{"formula": "tungsten(VI) sulfide (WS3)", "sg": "No. 130", "xc": "DFT (LDA)", "E − E(P4/nmm) [meV/atom]": -316.7}
{"formula": "bismuthyl fluoride (BiOF)", "sg": "No. 57", "xc": "DFT-PBEsol", "E − E(P4/nmm) [meV/atom]": -3.06}